Task: estimate the harmonic transition-state theory on r²SCAN+rVV10//rev-vdW-DF2 result for CH₃CH₂C(ads) → CH₃CHC(ads) + H(ads) on Si-terminated TaSi₂(10-12) (remark: the same calculation in rev-vdW-DF2 missed its lab check on barriers).
Answer: log10 of the rate constant of the forward reaction in s⁻¹ at 200 °C 5.8, log10 of the rate constant of the forward reaction in s⁻¹ at 300 °C 7.0, log10 of the rate constant of the forward reaction in s⁻¹ at 400 °C 7.9 and log10(k_rev/s⁻¹) at 300 °C, per site at unit coverages 6.5